Computed values

- zinc blende SiC, Er_Si defect, neutral charge state with 1 unpaired electron: DFT (r2SCAN) Er displacement from the ideal lattice site 0.15 Å
- t-phase Hf₀.₅Zr₀.₅O₂ (space group P42/nmc) with 6.25 cation% La and 3.12 cation% W, fully relaxed, single Zr₁₅Hf₁₄La₂WO₆₄ SQS: r2SCAN+rVV10 (remark: this method missed its lab check) mean static dielectric constant at fixed strain 40.0, lowest principal static κ at fixed strain 23.4, middle eigenvalue of the static dielectric tensor at fixed strain 45.4, maximum principal value of the clamped static dielectric tensor (constant strain) 51.2
- reaction Rh(acac)(cod)* → Rh(acac)* + cod* on Rh(211) precovered with 5.6 Al per nm², 1.78 nm² cell, acac: acetylacetonate, cod: 1,5-cyclooctadiene: rev-vdW-DF2 (remark: this method missed its lab check on clean surfaces' barriers; the clean surface was searched harder than the layer) change in apparent activation energy relative to the clean surface, both measured from the gas phase 0.63 eV
- pristine Si(100) in the p(2×2) asymmetric-dimer structure, band of the rock of CH3 bonded to C (mixed with the C-C stretch of CH3 bonded to C; rock of CH3 bonded to N; the lower in wavenumber of 2 such; 3 modes per cell) at the reacting site after the step Hf(NEtMe)4 → Hf(NEtMe)3* + NEtMe*, simulation cell of 1.2 nm²: rev-vdW-DF2 (remark: not checked against measurements; the product may have lower forms) infrared intensity per cell for polarization perpendicular to the surface 0.6 km/mol